Simulation summary

| Formula | Space group | Case | Method | Remark | Result | expt. |
|---|---|---|---|---|---|---|
| Ni₃Cu₃Sn₂ | R3̄m | - | r2SCAN meta-GGA | doubtful: it includes the strain energy of another functional's geometry | formation energy from the elements 0.0 eV per atom | - |
| NaLi₂CuO₂ | I4mm | (001) plane strained biaxially by -3% | DFT (PBEsol) | - | out-of-plane strain normal to (001) 2.183 % | - |
| CoCu₂ | Fm3̄m | - | DFT-LDA | - | V/N 13 A^3/atom | - |
| Pb₃HfSn₂O₉ | Cmmm | under 6 GPa pressure | r2SCAN meta-GGA | - | V/N 13 A^3/atom | - |
| HfZr₃O₈ | Pmmm | - | optB86b-vdW | - | theoretical energy band gap 3.4 eV | - |
| Al₄P₂AsSb | Cm | - | DFT (PBEsol) | - | v_L (polycrystal) 6.125 km s⁻¹; aggregate shear-wave velocity V_S 3.427 km s⁻¹; θ_D^el 399.2 K | - |
| Sn₂ZrTiO₆ | P4/mmm | - | LDA+U | - | theoretical E_g (direct) 1.537 eV | - |
| YGaAl₂N₄ | Pmmm | - | DFT (PBEsol) | - | theoretical E_g (direct) 1.982 eV | - |
| Ti₂TaNbSi₈ | Pm | - | DFT (PBEsol) | - | density of states within about 0.4 eV of the Fermi energy 0.402 states/eV per atom | - |
| Mg5Co9P7 | P-6 | +1% uniaxial strain along [0001] | PET-OMat-S (machine-learned potential) | - | V/N 13 A^3/atom | - |
| GeSi₃ | Cm | -1% strain applied along the [001] axis | MACE-MPA-0 (machine-learned potential) | - | V/N 22 A^3/atom | - |
| CsTlCl₃ | Fm3̄m | (001) plane strained biaxially by -3% | r2SCAN meta-GGA | - | V/N 33 A^3/atom | - |
| AlB₃N₄ | Pmm2 | under 0.5 GPa pressure | DFT-LDA | - | harmonic average of the effective mass of holes over crystal directions 1.154 m_0 | - |
| MnV₂O₄ | Fd3̄m | - | DFT (PBEsol) | not the ground state | ρ 4.933 g/cm3; nearest-neighbor distance averaged over all atoms 1.991 Å; lattice parameter a 8.409 Å; V-site bond length averaged over the 6 nearest neighbours 2.014 Å | density 4.76 g/cm³ (cubic spinel, pycnometry), a = 8.519 Å (spinel) |
| Zr2Mo3C3Sn2 | P3m1 | - | rev-vdW-DF2 | - | ρ 6.864 g/cm3; nearest-neighbor distance averaged over all atoms 2.292 Å; lattice parameter a 3.351 Å; unit-cell edge length c 18.51 Å; average distance from the Zr site to its first coordination shell 2.872 Å | - |
| Pb₂CGe | P6̄m2 | - | rev-vdW-DF2 | doubtful | average band velocity magnitude at E_F 4.711 10⁵ m/s | - |